SrPtGe₂ (space group R3̄m) / PBEsol / resistivity times mean free path, ρλ (mean over directions) 17.94 10⁻¹⁶ Ω m² / resistivity times mean free path, ρλ (in the basal plane) 15.02 10⁻¹⁶ Ω m² / resistivity times mean free path, ρλ (along c) 29.41 10⁻¹⁶ Ω m² / Poisson's ratio (Hill average) 0.346 / longitudinal speed of sound in a polycrystal 3.629 km/s / transverse speed of sound in a polycrystal 1.760 km/s
MgTaRh₂ (space group P4/mmm) / PBEsol / resistivity times mean free path, ρλ (mean over directions) 8.856 10⁻¹⁶ Ω m² / resistivity times mean free path, ρλ (in the basal plane) 10.73 10⁻¹⁶ Ω m² / resistivity times mean free path, ρλ (along c) 6.561 10⁻¹⁶ Ω m² / Poisson's ratio (Hill average) 0.312 / longitudinal speed of sound in a polycrystal 4.366 km/s / transverse speed of sound in a polycrystal 2.283 km/s
HfIrAuIn (space group F4̄3m) / PBEsol / resistivity times mean free path, ρλ (mean over directions) 11.72 10⁻¹⁶ Ω m²
LiNi (space group R-3m), on the lattice of MgNi / r2SCAN / resistivity times mean free path, ρλ (mean over directions) 12.21 10⁻¹⁶ Ω m² / resistivity times mean free path, ρλ (in the basal plane) 9.118 10⁻¹⁶ Ω m² / resistivity times mean free path, ρλ (along c) 37.83 10⁻¹⁶ Ω m²
Mg2HfIn (space group P4/mmm) / PBEsol / resistivity times mean free path, ρλ (mean over directions) 17.18 10⁻¹⁶ Ω m² / resistivity times mean free path, ρλ (in the basal plane) 17.20 10⁻¹⁶ Ω m² / resistivity times mean free path, ρλ (along c) 17.16 10⁻¹⁶ Ω m² / Poisson's ratio (Hill average) 0.234 / longitudinal speed of sound in a polycrystal 4.435 km/s / transverse speed of sound in a polycrystal 2.612 km/s
TaRuGe (space group P6̄m2) / PBEsol / resistivity times mean free path, ρλ (mean over directions) 9.736 10⁻¹⁶ Ω m² / resistivity times mean free path, ρλ (in the basal plane) 13.76 10⁻¹⁶ Ω m² / resistivity times mean free path, ρλ (along c) 6.142 10⁻¹⁶ Ω m² / Poisson's ratio (Hill average) 0.326 / longitudinal speed of sound in a polycrystal 5.294 km/s / transverse speed of sound in a polycrystal 2.693 km/s
MgGaAl (space group I4mm) / PBEsol / resistivity times mean free path, ρλ (mean over directions) 6.949 10⁻¹⁶ Ω m² / resistivity times mean free path, ρλ (in the basal plane) 6.357 10⁻¹⁶ Ω m² / resistivity times mean free path, ρλ (along c) 8.543 10⁻¹⁶ Ω m² / Poisson's ratio (Hill average) 0.380 / longitudinal speed of sound in a polycrystal 4.538 km/s / transverse speed of sound in a polycrystal 1.995 km/s
RuCu (space group I4₁/amd) / PBEsol / resistivity times mean free path, ρλ (mean over directions) 6.622 10⁻¹⁶ Ω m² / resistivity times mean free path, ρλ (in the basal plane) 6.343 10⁻¹⁶ Ω m² / resistivity times mean free path, ρλ (along c) 7.258 10⁻¹⁶ Ω m² / Poisson's ratio (Hill average) 0.348 / longitudinal speed of sound in a polycrystal 5.762 km/s / transverse speed of sound in a polycrystal 2.778 km/s
TiRuPdGa (space group I-4m2) / PBEsol / resistivity times mean free path, ρλ (mean over directions) 15.50 10⁻¹⁶ Ω m² / resistivity times mean free path, ρλ (in the basal plane) 136.4 10⁻¹⁶ Ω m² / resistivity times mean free path, ρλ (along c) 5.589 10⁻¹⁶ Ω m² / Poisson's ratio (Hill average) 0.321 / longitudinal speed of sound in a polycrystal 5.785 km/s / transverse speed of sound in a polycrystal 2.968 km/s
ScZr₂Al (space group I4̄m2) / PBEsol / resistivity times mean free path, ρλ (mean over directions) 21.71 10⁻¹⁶ Ω m² / resistivity times mean free path, ρλ (in the basal plane) 22.40 10⁻¹⁶ Ω m² / resistivity times mean free path, ρλ (along c) 20.44 10⁻¹⁶ Ω m² / Poisson's ratio (Hill average) 0.265 / longitudinal speed of sound in a polycrystal 5.534 km/s / transverse speed of sound in a polycrystal 3.129 km/s
MoNi (space group P4/mmm) / PBEsol / resistivity times mean free path, ρλ (mean over directions) 5.369 10⁻¹⁶ Ω m² / resistivity times mean free path, ρλ (in the basal plane) 4.715 10⁻¹⁶ Ω m² / resistivity times mean free path, ρλ (along c) 7.425 10⁻¹⁶ Ω m² / Poisson's ratio (Hill average) 0.337 / longitudinal speed of sound in a polycrystal 6.209 km/s / transverse speed of sound in a polycrystal 3.082 km/s
ZnNiSb₂ (space group P3̄m1) / PBEsol / resistivity times mean free path, ρλ (mean over directions) 14.26 10⁻¹⁶ Ω m² / resistivity times mean free path, ρλ (in the basal plane) 13.35 10⁻¹⁶ Ω m² / resistivity times mean free path, ρλ (along c) 16.50 10⁻¹⁶ Ω m² / Poisson's ratio (Hill average) 0.307 / longitudinal speed of sound in a polycrystal 4.248 km/s / transverse speed of sound in a polycrystal 2.243 km/s
La₂Cu₂SbP (space group P6̄m2) / PBEsol / resistivity times mean free path, ρλ (mean over directions) 16.16 10⁻¹⁶ Ω m² / resistivity times mean free path, ρλ (in the basal plane) 12.92 10⁻¹⁶ Ω m² / resistivity times mean free path, ρλ (along c) 32.42 10⁻¹⁶ Ω m² / Poisson's ratio (Hill average) 0.263 / longitudinal speed of sound in a polycrystal 4.776 km/s / transverse speed of sound in a polycrystal 2.709 km/s
AgZrSe2 (space group P-3m1) / PBEsol / resistivity times mean free path, ρλ (mean over directions) 17.33 10⁻¹⁶ Ω m² / resistivity times mean free path, ρλ (in the basal plane) 12.52 10⁻¹⁶ Ω m² / resistivity times mean free path, ρλ (along c) 74.85 10⁻¹⁶ Ω m² / Poisson's ratio (Hill average) 0.361 / longitudinal speed of sound in a polycrystal 4.149 km/s / transverse speed of sound in a polycrystal 1.936 km/s
TaNbMoAu (space group F4̄3m) / PBEsol / resistivity times mean free path, ρλ (mean over directions) 9.791 10⁻¹⁶ Ω m²
MoCuZn₂ (space group P4/mmm) / PBEsol / resistivity times mean free path, ρλ (mean over directions) 10.52 10⁻¹⁶ Ω m² / resistivity times mean free path, ρλ (in the basal plane) 9.836 10⁻¹⁶ Ω m² / resistivity times mean free path, ρλ (along c) 12.24 10⁻¹⁶ Ω m² / Poisson's ratio (Hill average) 0.369 / longitudinal speed of sound in a polycrystal 5.023 km/s / transverse speed of sound in a polycrystal 2.287 km/s
RuRh₂Zn (space group P4/mmm) / PBEsol / resistivity times mean free path, ρλ (mean over directions) 8.303 10⁻¹⁶ Ω m² / resistivity times mean free path, ρλ (in the basal plane) 7.130 10⁻¹⁶ Ω m² / resistivity times mean free path, ρλ (along c) 12.37 10⁻¹⁶ Ω m² / Poisson's ratio (Hill average) 0.269 / longitudinal speed of sound in a polycrystal 6.053 km/s / transverse speed of sound in a polycrystal 3.405 km/s
Lu₂PtAg (space group P4/mmm) / PBEsol / resistivity times mean free path, ρλ (mean over directions) 9.328 10⁻¹⁶ Ω m² / resistivity times mean free path, ρλ (in the basal plane) 9.246 10⁻¹⁶ Ω m² / resistivity times mean free path, ρλ (along c) 9.498 10⁻¹⁶ Ω m² / Poisson's ratio (Hill average) 0.343 / longitudinal speed of sound in a polycrystal 3.418 km/s / transverse speed of sound in a polycrystal 1.670 km/s
AgNiZn₂ (space group P4/mmm), at the lattice parameters of RhNiZn₂ / PBEsol / resistivity times mean free path, ρλ (mean over directions) 7.468 10⁻¹⁶ Ω m² / resistivity times mean free path, ρλ (in the basal plane) 7.285 10⁻¹⁶ Ω m² / resistivity times mean free path, ρλ (along c) 7.863 10⁻¹⁶ Ω m²
Ti2V (space group P-3m1) / PBEsol / resistivity times mean free path, ρλ (mean over directions) 5.869 10⁻¹⁶ Ω m² / resistivity times mean free path, ρλ (in the basal plane) 6.207 10⁻¹⁶ Ω m² / resistivity times mean free path, ρλ (along c) 5.291 10⁻¹⁶ Ω m² / Poisson's ratio (Hill average) 0.395 / longitudinal speed of sound in a polycrystal 5.730 km/s / transverse speed of sound in a polycrystal 2.384 km/s
Hf₂TaAl (space group P4/mmm) / PBEsol / resistivity times mean free path, ρλ (mean over directions) 9.695 10⁻¹⁶ Ω m² / resistivity times mean free path, ρλ (in the basal plane) 10.78 10⁻¹⁶ Ω m² / resistivity times mean free path, ρλ (along c) 8.065 10⁻¹⁶ Ω m² / Poisson's ratio (Hill average) 0.320 / longitudinal speed of sound in a polycrystal 4.093 km/s / transverse speed of sound in a polycrystal 2.107 km/s
Ba₂AuSb (space group P4/mmm) / PBEsol / resistivity times mean free path, ρλ (mean over directions) 37.35 10⁻¹⁶ Ω m² / resistivity times mean free path, ρλ (in the basal plane) 67.11 10⁻¹⁶ Ω m² / resistivity times mean free path, ρλ (along c) 19.79 10⁻¹⁶ Ω m² / Poisson's ratio (Hill average) 0.278 / longitudinal speed of sound in a polycrystal 2.893 km/s / transverse speed of sound in a polycrystal 1.604 km/s
CaLaPd (space group I4mm) / PBEsol / resistivity times mean free path, ρλ (mean over directions) 15.22 10⁻¹⁶ Ω m² / resistivity times mean free path, ρλ (in the basal plane) 14.42 10⁻¹⁶ Ω m² / resistivity times mean free path, ρλ (along c) 17.12 10⁻¹⁶ Ω m² / Poisson's ratio (Hill average) 0.299 / longitudinal speed of sound in a polycrystal 3.173 km/s / transverse speed of sound in a polycrystal 1.698 km/s
HfCuNi (space group I4mm) / PBEsol / resistivity times mean free path, ρλ (mean over directions) 13.46 10⁻¹⁶ Ω m² / resistivity times mean free path, ρλ (in the basal plane) 12.25 10⁻¹⁶ Ω m² / resistivity times mean free path, ρλ (along c) 16.79 10⁻¹⁶ Ω m² / Poisson's ratio (Hill average) 0.329 / longitudinal speed of sound in a polycrystal 4.612 km/s / transverse speed of sound in a polycrystal 2.327 km/s